DFT results

| crystal | case | theory | remark | result |
|---|---|---|---|---|
| hydroxylated α-Al2O3(0001) surface with 15.3 bridging OH groups per nm² | ordered monolayer of the aminosilane C16H34F3NSi (O-H* + R-SiMe2(NMe2) → O-SiMe2R* + HNMe2, R = 12,12,12-trifluorododecyl), 3.41 × 10¹⁴ molecules/cm², 2 per cell | rev-vdW-DF2 | - | number of gauche dihedrals in the tail chains 1 per cell; mean number of surface anchoring bonds 1 per molecule; mean d(Si_mol–O_surf) 1.69 Å |
| In2O3:Ge (Ia-3, [Ge] = 4.8×10²⁰ cm⁻³, 1.56% of In sites) | charge-neutral periodic doping, site bonded to 6 oxygen atoms, cell fixed to the undoped r2SCAN lattice, dopant site symmetry -3, no spin-orbit interaction | TASK on r2SCAN geometries | not checked against measurements; another form is close in energy, and other methods may prefer it | EF − EC (undoped host with the same number of electrons in jellium) 0.761 eV |
| capacitor stack at 0 V (film: wurtzite Ga0.67Sc0.33N (0001), both electrodes: W-terminated WN (0001)) | 8 cation monolayers (ML), ordered zigzag-chain arrangement of the rarer cation, NiAs-type WN lattice-matched to the film by strain, one domain | r2SCAN+rVV10 | this method missed its lab check; an interface reacted; includes any change in the interface's bonding | ΔΦB for electrons (P away from electrode − P toward electrode) -0.03 eV; effective screening length λ_eff -0.001 Å |
| gas-phase formation of BF3 and HBr from BBrF2 and HF by protonolysis | - | transition-state theory with Eckart tunneling on ωB97M-V//ωB97X-D3(BJ) | this method missed its lab check on rates | base-10 logarithm of the high-pressure-limit probability of reaction per collision at 100 °C -9.2; base-10 logarithm of the high-pressure-limit probability of reaction per collision at 200 °C -8.1; base-10 logarithm of the high-pressure-limit probability of reaction per collision at 300 °C -7.4; base-10 logarithm of the high-pressure-limit probability of reaction per collision at 400 °C -6.9 |